* NbN (space group P-6m2, No. 187), Si solute, chemical-potential range limited by precipitation of the pure elements or by vacancies forming spontaneously, without other compounds as competing phases: r²SCAN (remark: this method missed its lab check) Q (V_Nb mechanism, equilibrium, Nb-rich, from the most stable site) 6.91 eV, activation energy for N-vacancy-mediated diffusion at equilibrium under Nb-rich conditions, referenced to the most stable site 5.34 eV, activation energy for Nb-vacancy-mediated diffusion at equilibrium under N-rich conditions, referenced to the most stable site 2.99 eV, Q (V_N mechanism, equilibrium, N-rich, from the most stable site) 12.05 eV